First-principles data

Formula & Case & Method & Remark & Restoring force on the departing fragment at 360.56 fs [eV/Å] & Restoring force on the departing fragment at 455.29 fs [eV/Å] \\
\hline
amorphous HfO2 with 6.7 OH per nm², then modified (added HCl: 5.0 per nm²) & recoil ejection of HfCl3 from the surface, kick along the outward normal to the group HfCl3 as a whole with ligands that it shared with its neighbours, which has 4 Hf-O and 1 Cl-Hf bonds to the surface and whose Hf lies 1.85 Å below the highest atom, 1.19 nm² cell at 0 K, one trajectory after a recoil of 8.154 eV, the departing fragment being the kicked atoms with any ligands that hung on them, less any that have broken away & r2SCAN molecular dynamics & may be off, as the trajectory didn't conserve energy well; a learned potential made the glass & 0.36 & -0.05 \\